Computed values

compound, symmetry, case, expt., method, remark, result
layered hexagonal (held flat) BeO with Mg on 25% of the cation sites, -, "stress-free, one quasi-random Be36Mg12O48 cell", -, LDA, not checked against measurements, lattice parameter a 2.869 angstrom; cell length c 4.487 angstrom
"GaN in the flat-layer P6_3/mmc-type hexagonal structure (planarity imposed), with Ca on 16.7% and Hf on 16.7% of cation sites", -, "clamped to the wurtzite phase's (0001) plane at +2% biaxial strain, one quasi-random Ga32Ca8Hf8N48 cell", -, r²SCAN, not checked against measurements, lattice parameter a 3.422 angstrom; cell length c 4.857 angstrom
KTaO3, Pm-3m, cubic perovskite structure, a = 3.989 Å (single crystal), r²SCAN, -, lattice parameter a 3.990 angstrom
zincblende AlN with 2.08% of the cations replaced by Si and 2.08% of the anions by C, -, "stress-free, one quasi-random Al47SiCN47 cell", -, r²SCAN+rVV10, not checked against measurements, lattice parameter a 4.365 angstrom
"La/V co-substituted Pca2₁ Hf0.5Zr0.5O2 (La on 9.38% of cation sites, V on 9.38% of cation sites)", -, "stress-free, one quasi-random Hf13Zr13La3V3O64 cell", -, LDA, not checked against measurements, lattice parameter a 5.288 angstrom; lattice parameter b 5.018 angstrom; cell length c 5.066 angstrom
"Ca/Mo co-substituted Pca2₁ HfO2 (Ca on 3.12% of cation sites, Mo on 3.12% of cation sites)", -, "stress-free, one quasi-random Hf30CaMoO64 cell", -, r²SCAN+rVV10, not checked against measurements, lattice parameter a 5.237 angstrom; lattice parameter b 5.022 angstrom; cell length c 5.051 angstrom
"ZnO in the flat-layer P6_3/mmc-type hexagonal structure (planarity imposed), with Li on 8.33% and Al on 8.33% of cation sites", -, "stress-free, one quasi-random Zn40Li4Al4O48 cell", -, r²SCAN, not checked against measurements, lattice parameter a 3.398 angstrom; cell length c 4.407 angstrom
"anatase TiO2:Mg,Sb (1 Mg and 2 Sb at Ti sites, 16-formula-unit cell)", -, "lowest arrangement found, stress-free, space group C2, the ideal anatase cell's axes a ≤ b", -, r²SCAN+rVV10, not checked against measurements, lattice parameter a 3.799 angstrom; b 3.799 angstrom; unit-cell dimension c 9.622 angstrom; Vf.u. 34.72 Å^3
"vacancy-compensated Na-substituted B1-Zn0.67Mg0.33O (dopant cation fraction 8.33%, 4.17% of O sites empty)", -, "stress-free, one quasi-random Zn28Mg16Na4O46 cell", -, LDA, not checked against measurements, lattice parameter a 4.219 angstrom
layered hexagonal (held flat) AlN with Be on 16.7% of the cation sites and Ge on 16.7% of the cation sites, -, "stress-free, one quasi-random Al32Be8Ge8N48 cell", -, LDA, not checked against measurements, lattice parameter a 3.204 angstrom; cell length c 4.245 angstrom
"AlN in the flat-layer P6_3/mmc-type hexagonal structure (planarity imposed), with Ga on 4.17% and Y on 4.17% of cation sites", -, "stress-free, one quasi-random Al44Ga2Y2N48 cell", -, r²SCAN, not checked against measurements, lattice parameter a 3.325 angstrom; cell length c 4.212 angstrom
"AlN in the flat-layer P6_3/mmc-type hexagonal structure (planarity imposed), with Mg on 8.33% and Zr on 8.33% of cation sites", -, "clamped to the wurtzite phase's (0001) plane at -2% biaxial strain, one quasi-random Al40Mg4Zr4N48 cell", -, LDA, not checked against measurements, lattice parameter a 3.095 angstrom; cell length c 4.545 angstrom
NiSi2, Fm-3m, -, a = 5.4 Å (C1), r²SCAN, -, lattice parameter a 5.385 angstrom
"layered hexagonal ZnO with Y donors on 4.17% of the cation sublattice and compensating metal-site vacancies on 2.08% of it, flat layers imposed", -, "stress-free, one quasi-random Zn45Y2O48 cell", -, r²SCAN+rVV10, not checked against measurements, lattice parameter a 3.432 angstrom; cell length c 4.423 angstrom
"Zr-substituted Zn0.67Mg0.33O in the rocksalt structure (cation-site occupancy: 4.17% Zr, 4.17% compensating vacancies)", -, "stress-free, one quasi-random Zn28Mg16Zr2O48 cell", -, LDA, not checked against measurements, lattice parameter a 4.215 angstrom
NaCl-type ZnO with 4.17% Na and 4.17% In substitution on the cation sublattice, -, "stress-free, one quasi-random Zn44Na2In2O48 cell", -, r²SCAN, not checked against measurements, lattice parameter a 4.294 angstrom